{"formula": "gallium(III) phosphide (GaP)", "case": "O interstitial (O_{i}), charge state q = 0", "xc": "PBEsol", "remark": "rough, as an atom is too loosely held to be harmonic", "stretching force constant between O and P (the nearest P) [eV/Å²]": 28.6, "stretching force constant between O and Ga (the nearest Ga) [eV/Å²]": 13.6, "stretching force constant between O and Ga (the 2nd nearest Ga) [eV/Å²]": 0.7, "stretching force constant between O and P (the 2nd nearest P) [eV/Å²]": 1.6, "stretching force constant between O and P (the 3rd nearest P) [eV/Å²]": 1.6}